First-principles data

Q: What does r2SCAN+rVV10 give for C26H34N4 (space group P-1)?
A: The enthalpy of formation is -0.06 eV per atom.

Q: What does r2SCAN+rVV10 give for C13H11N3O2 (space group P-1)?
A: The enthalpy of formation is -0.15 eV per atom.

Q: What does r2SCAN give for Y4PdIn intermetallic (space group F-43m)?
A: The enthalpy of formation is -0.57 eV per atom.

Task: estimate the r2SCAN result for the barium iridium boride BaIr2B2 (space group Fddd).
Answer: enthalpy of formation -0.61 eV per atom

Q: What does r2SCAN give for the barium strontium neptunium nitride BaSr2Np3N8 (space group R3m)?
A: The enthalpy of formation is -1.24 eV per atom.

Q: What does r2SCAN+rVV10 give for the cadmium palladium bromide Cd2PdBr8 (space group C2/m)?
A: The enthalpy of formation is -0.63 eV per atom.

Task: estimate the r2SCAN result for Cr5Mn (space group C2/m).
Answer: enthalpy of formation 0.03 eV per atom

Q: What does r2SCAN give for the yttrium gold silicide Y4Au3Si (space group Pmm2)?
A: The enthalpy of formation is -0.91 eV per atom.